Computed values

| Formula | Symmetry | Theory | Remark | Result |
|---|---|---|---|---|
| monoclinic BeCd2HgSe4 (beryllium cadmium mercury selenide) | Pm, #6 | PET-OMAD-S (machine-learned potential) | without LO-TO splitting | ω_max(Γ) 472 1/cm |
| tetragonal Mg2HfZrO6 (magnesium hafnium zirconium oxide) | P4/mmm, #123 | DFT-LDA | - | V/N 13.1 Å³ per atom |